First-principles data

| Crystal | Symmetry | System | Functional | Remark | Result | measured |
|---|---|---|---|---|---|---|
| TiNiGe half-Heusler | - | (331) surface plane, no spin | r2SCAN | may be polar | surface energy 2.41 J/m² | - |
| Fe₄SnSe₃S₂ | Cmcm, #63 | - | r2SCAN+rVV10 | - | largest atomic moment 3.07 μB; magnetisation 0.00 T; size of the spin polarisation at Fermi level 0.00 %; lead of parallel spins over the best other order -327 meV per magnetic atom | - |
| Sb₂SiSe₇ | P1, #1 | - | r2SCAN+rVV10 | - | volume 27.8 Å³ per atom | - |
| TiIrF₅ | R3̄, #148 | - | r2SCAN+U | the magnetic order is undecided | largest atomic moment 1.53 μB; magnetisation 0.08 T; lead of parallel spins over the best other order 0.0 meV per magnetic atom | - |
| MnCo₃ | Fm3̄m, #225 | (331) surface plane | r2SCAN | - | surface energy 2.44 J/m² | - |
| Ca₂SnTcO₆ | P2₁/c, #14 | - | HSE06 | - | magnetic moment 0.00 μB per atom | - |
| NbWFe4 | P63mc | (10-12) surface | r2SCAN | - | surface energy 2.93 J/m² | - |
| BaPdSc2O6 | P-1 | - | r2SCAN | - | density 5.25 g/cm³; energy above competing phases 79 meV/atom; cohesive energy 5.81 eV/atom | - |
| Ca2Mn2As2PH | Cmcm | - | r2SCAN | - | formation energy -0.87 eV per atom | - |
| SrMgZr₂N₄ | R3̄m, #166 | - | r2SCAN | - | bulk modulus 174 GPa | - |
| Ge₂TaO₆ | Pc, #7 | - | r2SCAN | - | volume 14.4 Å³ per atom | - |
| orthorhombic BaSiO₃ | - | - | r2SCAN | - | shear modulus 31 GPa; Young's modulus 80 GPa | - |
| Li₂NiN | P3̄m1, #164 | - | r2SCAN | - | bulk modulus 82 GPa | - |
| NaCuCoSe2 | P3m1 | - | r2SCAN | - | magnetic moment 0.00 μB per atom | - |
| LaCu₃O₆ | C2/m, #12 | - | r2SCAN | - | formation energy -1.35 eV per atom | - |
| AgHgCl₄ | P2₁/c, #14 | - | HSE06 | - | calculated least direct gap 1.52 eV | - |
| NbP₂Se₇ | Pbam, #55 | - | r2SCAN+rVV10 | - | density 4.46 g/cm³; energy above competing phases -4 meV/atom; cohesive energy 3.64 eV/atom | - |
| Cs₄Mg₃F₁₀ | Cmce, #64 | - | G0W0@r2SCAN | - | calculated excess of the least direct gap over the band gap by G0W0, before the exciton 0.03 eV | - |
| alpha-Ni2P2O7 | P21/c | - | r2SCAN+U | - | density 4.09 g/cm³; energy above competing phases -12 meV/atom | Ni2P2O7 (β, C2/m): density 4.1698 g/cm³ (single crystal, 853 K, X-ray density, high-temperature Weissenberg X-ray) |
| SrTaSO₇ | P1̄, #2 | - | r2SCAN | - | largest atomic moment 0.56 μB; magnetisation 0.00 T; lead of parallel spins over the best other order -9 meV per magnetic atom | - |
| CaF2 | I41/amd | - | diffusion Monte Carlo on cohesion (with LDA's fixed nodes) | - | cohesive energy by diffusion Monte Carlo 5.37 eV per atom | CaF2 (Fm-3m): cohesive energy 1548 kJ/mol, or 5.348 eV per atom (enthalpy of atomization) |
| pilsenite (Bi₄Te₃) | - | - | r2SCAN+rVV10 | - | shear modulus 22 GPa; Young's modulus 55 GPa | - |
| ilmenite-type CaSnO₃ | - | - | AFQMC on cohesion (against r2SCAN) | - | correction by AFQMC to the cohesive energy -0.05 eV per atom | - |
| Na₄MgWO₆ | Fdd2, #43 | (103) surface plane | r2SCAN+rVV10 | - | surface energy 0.95 J/m² | - |